When Zr2TiB6 (R-3m) is calculated with DFT-PBEsol, the density of states N(E) averaged over approximately EF ± 0.4 eV is 0.114 states/eV per atom, the G_VRH is 243.9 GPa, the aggregate Young's modulus Y (VRH) is 553.6 GPa, the highest phonon frequency at q = 0 for the cell used in the calculation is 830.9 cm^-1, the E_mix (ref. TiB2 and ZrB2, both P6/mmm) is 39.21 meV atom⁻¹ and the Hill-averaged Poisson ratio is 0.135. We ran DFT (LDA) on NaCl-type yttrium monoantimonide and found that its density of states N(E) averaged over approximately EF ± 0.4 eV is 0.165 states/eV per atom. When AlB2-type hafnium diboride is calculated with WC, the density of states N(E) averaged over approximately EF ± 0.4 eV is 0.093 states/eV per atom. When elemental silver (Fm-3m, #225) is calculated with DFT-PBE (remark: doubtful: the k-mesh, or the interpolation on it, may be too coarse), the density of states N(E) averaged over approximately EF ± 0.4 eV is 0.311 states/eV per atom. We ran DFT-r2SCAN on YScCu2 (Fm-3m, #225) and found that its density of states N(E) averaged over approximately EF ± 0.4 eV is 0.656 states/eV per atom. We ran vdW-DF-cx on AgIr (P4/mmm) and found that its density of states N(E) averaged over approximately EF ± 0.4 eV is 1.331 states/eV per atom, its spin polarization around the Fermi energy is -3.09 % and its highest spin moment of any atom is 0.201 μ_B. We ran DFT-PBEsol on LaPd2Pb (P4/mmm, #123) and found that its density of states N(E) averaged over approximately EF ± 0.4 eV is 0.536 states/eV per atom, its G_VRH is 20.11 GPa, its aggregate Young's modulus Y (VRH) is 56.32 GPa, its highest phonon frequency at q = 0 for the cell used in the calculation is 126.8 cm^-1, its Hill-averaged Poisson ratio is 0.400 and its polycrystalline longitudinal sound velocity is 3.343 km/s. We ran LDA (VWN) on RuRhAl2 (P4/mmm, #123) (m/n superlattice, m = 1, n = 1) (remark: doubtful) and found that its density of states N(E) averaged over approximately EF ± 0.4 eV is 0.407 states/eV per atom. We ran DFT-PBEsol on TaV2B6 (R-3m) and found that its density of states N(E) averaged over approximately EF ± 0.4 eV is 0.424 states/eV per atom, its G_VRH is 233.4 GPa, its aggregate Young's modulus Y (VRH) is 557.0 GPa, its highest phonon frequency at q = 0 for the cell used in the calculation is 929.5 cm^-1, its E_mix (ref. TaB2 and VB2, both P6/mmm) is 21.83 meV atom⁻¹ and its Hill-averaged Poisson ratio is 0.193. We ran DFT-PBEsol on LaSn2Pb (P4/mmm, #123) (remark: doubtful) and found that its density of states N(E) averaged over approximately EF ± 0.4 eV is 0.551 states/eV per atom. We ran DFT-PBEsol on Ti3RuOs2 (P-3m1, #164) and found that its density of states N(E) averaged over approximately EF ± 0.4 eV is 0.238 states/eV per atom, its G_VRH is 132.6 GPa, its aggregate Young's modulus Y (VRH) is 339.7 GPa, its highest phonon frequency at q = 0 for the cell used in the calculation is 300.9 cm^-1, its E_mix (ref. TiOs and TiRu, both Pm-3m) is -0.283 meV atom⁻¹ and its Hill-averaged Poisson ratio is 0.281. When rock-salt YAs (Fm-3m) is calculated with LAK (remark: doubtful), the density of states N(E) averaged over approximately EF ± 0.4 eV is 0.068 states/eV per atom. When La2PTe (P4/mmm, #123) is calculated with DFT-PBEsol (remark: doubtful), the density of states N(E) averaged over approximately EF ± 0.4 eV is 0.418 states/eV per atom. We ran DFT-PBEsol on Hf3TiN4 (Pm-3m) and found that its density of states N(E) averaged over approximately EF ± 0.4 eV is 0.364 states/eV per atom, its G_VRH is 177.2 GPa, its aggregate Young's modulus Y (VRH) is 442.0 GPa, its highest phonon frequency at q = 0 for the cell used in the calculation is 549.4 cm^-1, its E_mix (ref. TiN and HfN, both Fm-3m) is 17.43 meV atom⁻¹ and its Hill-averaged Poisson ratio is 0.247. When rock-salt titanium monocarbide (Fm-3m, #225) is calculated with optB88-vdW, the density of states N(E) averaged over approximately EF ± 0.4 eV is 0.164 states/eV per atom, the Drude plasma energy ħω_p averaged over directions is 3.510 eV and the bulk resistivity × MFP, directional mean is 24.19 10⁻¹⁶ Ω m². We ran DFT-PBEsol on Pt3Au (Pm-3m, #221) and found that its density of states N(E) averaged over approximately EF ± 0.4 eV is 1.060 states/eV per atom, its G_VRH is 63.64 GPa, its aggregate Young's modulus Y (VRH) is 176.4 GPa, its highest phonon frequency at q = 0 for the cell used in the calculation is 186.2 cm^-1, its Hill-averaged Poisson ratio is 0.386 and its polycrystalline longitudinal sound velocity is 4.040 km/s.